First-principles data

With SOGGA, we obtain for the (110) facet of GaMnNi₃ (C2/c) (7.8 Å thin film) (remark: doubtful: it includes the strain energy of another functional's geometry) an E_surf of 2.40 J m-2.
Calculations on the (101) surface of Co8Sn (I4/mmm) (9.7 Å film) with r2SCAN+rVV10 (remark: doubtful: it includes the strain energy of another functional's geometry) yield an E_surf of 2.40 J m-2.
Calculations on the (112̄0) facet of NiAs-type BaO (P6₃/mmc) (3.7 Å thin film) with DFT-PBEsol yield an E_surf of 0.35 J m-2.
Calculations on the (010) facet of F₈SiZn₂ (C2/m) (9.7 Å thin film) with mBEEF (remark: doubtful: it includes the strain energy of another functional's geometry) yield an E_surf of 0.50 J m-2.
Calculations on the (101) facet of HfZn₃Zr₂ (P4/mmm) (12.4 Å thin film) with r2SCAN+rVV10 yield an E_surf of 2.29 J m-2.
With DFT-PBEsol, we obtain for the (112̄0) facet of AuCoIn₂Sb₂ (R3̄m) (6.7 Å thin film) an E_surf of 0.77 J m-2.
With r2SCAN+rVV10, we obtain for the (010) facet of AsIn₃S₃ (Cm) (8.1 Å thin film) an E_surf of 0.52 J m-2.
With DFT-HSE06, we obtain for the (110) surface of YCuSi3 (P2/m) (8.4 Å film) (remark: doubtful: it includes the strain energy of another functional's geometry) an E_surf of 0.99 J m-2.
Calculations on the (11-20) surface of EuCdPb (P63mc) (7.5 Å film) with DFT-HSE06 (remark: doubtful: it includes the strain energy of another functional's geometry) yield an E_surf of 0.68 J m-2.
Calculations on the (100) facet of Au₂K₂Te₄Th (C2/m) (8.1 Å thin film) with revTPSS (remark: doubtful: it includes the strain energy of another functional's geometry) yield an E_surf of 0.17 J m-2.
With DFT-r2SCAN, we obtain for the (110) facet of CuMgP (F4̄3m) (8.2 Å thin film) an E_surf of 0.81 J m-2.
With WC, we obtain for the (110) facet of AgBa₄Ca (P4/mmm) (5.8 Å thin film) (remark: doubtful: it includes the strain energy of another functional's geometry) an E_surf of 0.55 J m-2.
Calculations on the (0001) facet of Al₂Co₃Ga₂ (R3̄m) (6.4 Å thin film) with DFT-PBEsol yield an E_surf of 1.58 J m-2.
With WC, we obtain for the (001) surface of BaPdGe (P213) (13.5 Å film) (remark: doubtful: it includes the strain energy of another functional's geometry) an E_surf of 1.03 J m-2.
With CHGNet 0.3.0 (machine-learned potential), we obtain for the (101) facet of Al₅Co₄Mn (P4/mmm) (11.1 Å thin film) an E_surf of 1.76 J m-2.
With SOGGA, we obtain for the (101̄0) facet of AlNSiTi (P6₃mc) (9.8 Å thin film) (remark: doubtful: it includes the strain energy of another functional's geometry) an E_surf of 1.66 J m-2.